Computed values

Crystal	Symmetry	Case	Theory	Calculated LDA band gap [eV]
B₆Nb₅S₆Ti	P31m, No. 157	compare: mixture	LDA	0.00
GeNiTi	Pnma, No. 62	compare: structure	LDA	0.00